Crystal & Space group & Functional & Result \\
\hline
V$_{4}$Rh$_{5}$As$_{5}$ & I$\bar{4}$ & DFT-r2SCAN & d$_{NN}$(V–Rh) 2.42 Å; d$_{NN}$(Rh–As) 2.44 Å \\
BaMgAl & I4/mmm & DFT-r2SCAN & d$_{NN}$(Mg–Al) 2.89 Å; d$_{NN}$(Ba–Al) 3.67 Å \\